According to SOGGA, a neutral vacancy on the Ag sublattice (V_Ag) (site 3 of 7) in AuAg₁₄Zn (Amm2, orthorhombic) (supercell of 32 atoms) has a near-Fermi-level density of states (DOS, window half-width ≈ 0.4 eV) of 0.251 states/eV per atom. At the LDA level, a neutral Rh-on-Al antisite defect (Rh_Al) (site 1 of 2) in RhNiAl₂ (P4/mmm, tetragonal) (supercell of 24 atoms) (remark: doubtful: the average over energy may be far from the value at the Fermi level itself, and can even change the other way) shows a near-Fermi-level density of states (DOS, window half-width ≈ 0.4 eV) of 0.515 states/eV per atom. According to rev-vdW-DF2, an O-for-N substitution (O_N) (site 2 of 2) in zeta-Ti₄N₃ (1-in-12 replacement) (remark: doubtful: the average over energy may be far from the value at the Fermi level itself, and can even change the other way) has a near-Fermi-level density of states (DOS, window half-width ≈ 0.4 eV) of 0.503 states/eV per atom. According to TASK, Mg₁₄NbGa (P6̄m2, hexagonal) has a near-Fermi-level density of states (DOS, window half-width ≈ 0.4 eV) of 0.381 states/eV per atom.